Calculated properties

## polar orthorhombic (Pca21) HfO2 with Sc on 6.25% of the cation sites and compensating vacancies on 1.56% of the O sites, (111) film at -1% biaxial strain, one quasi-random Hf30Sc2O63 cell, single domain, axis 1 the long one and 3 along the polarization as counted from fluorite
DFT (r2SCAN) results
remark: not checked against measurements
elastic stiffness C44: 92 GPa
elastic stiffness C55: 92 GPa
elastic stiffness C66: 130 GPa

## first transition state in the aqueous cleavage of the Si-C bond of Si(CH2SiH3)(OH)2-CH2SiH3 (a cluster model of SiC or SiCO) by HF2⁻, 3 further explicit waters, etchant at 1 mol/L, associative path; at this point: Si-F forms
B3LYP-D4/C-PCM results
length of the Si–C bond to the leaving group: 1.867 Å
imaginary frequency magnitude: 154 cm^-1
silicon–fluorine separation along the forming bond: 2.315 Å
bond angle between the attacking and departing groups: 85 °